Calculated properties

| Formula | System | Functional | Smallest eigenvalue of the on-site force-constant matrix of Cl [eV/Å²] | on-site force constant of Cl along the intermediate principal axis [eV/Å²] | Maximum principal value of the onsite force-constant tensor Φ$_{ii}$ of the chlorine atom [eV/Å²] |
|---|---|---|---|---|---|
| bromellite (beryllium oxide) | substitutional Cl impurity at the O site, q = +1 | DFT (r2SCAN) | 17.9 | 18.4 | 18.4 |